With HSE06, we obtain for orthorhombic Ag$_3$TaS$_4$ in Pmn2$_1$ a maximum IR mode intensity calculated with HSE06 of 733 km/mol per formula unit, a summed intensity of all IR-active modes per unit volume with the HSE06 hybrid functional of 11.34 km/mol per Å³ and a position of the strongest IR peak (HSE06) of 392 1/cm.
With HSE06, we obtain for monoclinic GeSi$_2$N$_4$ in P2$_1$/m a maximum IR mode intensity calculated with HSE06 of 2288 km/mol per formula unit, a summed intensity of all IR-active modes per unit volume with the HSE06 hybrid functional of 111.99 km/mol per Å³, a HSE06-calculated ratio of the strongest infrared line's strength to the summed strength of all lines of 27 % and a frequency of the highest optical mode at Γ calculated with the HSE06 hybrid functional, neglecting LO–TO splitting of 1047 1/cm.
Calculations on trigonal Cu$_2$AlRhO$_4$ in P$\bar{3}$m1 with HSE06 yield a maximum IR mode intensity calculated with HSE06 of 1523 km/mol per formula unit, a summed intensity of all IR-active modes per unit volume with the HSE06 hybrid functional of 51.97 km/mol per Å³, a HSE06-calculated ratio of the strongest infrared line's strength to the summed strength of all lines of 34 % and a frequency of the highest optical mode at Γ calculated with the HSE06 hybrid functional, neglecting LO–TO splitting of 774 1/cm.